[transition-state theory on r2SCAN+rVV10] amorphous HfO2 with 6.7 OH per nm², reaction Hf(MeCp)2Me(OMe) → Hf(MeCp)2(OMe)* + Me* (Hf(MeCp)2Me(OMe) = methoxo(methyl)bis(methylcyclopentadienyl)hafnium), 1.19 nm² cell, gas at 10 Pa (remark: this method missed its lab check on sticking probabilities; a lower path may exist; one patch of a glass that a learned potential made; other bonds change too; with estimated vibrations): log10 of the prefactor of the reaction from the adsorbed state in s⁻¹ (250 °C) = 11.4, log10 of the rate constant of the reaction from the adsorbed state in s⁻¹ (250 °C) = -4.2
[scalar-relativistic CCSD(T)] homonuclear pair of neutral zirconium atoms in isolation, lowest electronic state found, head-on collision, vs. center-of-mass energy (remark: not checked against measurements): distance of closest approach (at 1 eV) = 1.809 Å, distance of closest approach (at 3 eV) = 1.737 Å, distance of closest approach (at 10 eV) = 1.595 Å, distance of closest approach (at 30 eV) = 1.404 Å, distance of closest approach (at 100 eV) = 1.151 Å, distance of closest approach (at 300 eV) = 0.909 Å
[detailed balance with unit sticking on RPBE//rev-vdW-DF2] adsorbed Cl atom on Si-terminated t-WSi2(112) (remark: the same calculation in rev-vdW-DF2 missed its lab check on binding energies): log10 of the desorption rate constant in s⁻¹ (200 °C) = -22.6, log10 of the desorption rate constant in s⁻¹ (300 °C) = -16.2, log10 of the desorption rate constant in s⁻¹ (400 °C) = -11.7
[DFT-r2SCAN] La-doped polar orthorhombic ZrO2 (Pca2₁) with La on 6.25% of cation sites and charge-compensating vacancies on 1.56% of O sites, stress-free, one SQS (Zr30La2O63), homogeneous switching, polar layers become spacers and spacers become polar (remark: not checked against measurements): switching barrier = 34.6 meV per formula unit, energy of the reversed state relative to the start, with the dopants left in place = 24.9 meV per formula unit, spontaneous polarization (half the charge switched along c) = 42.4 μC/cm²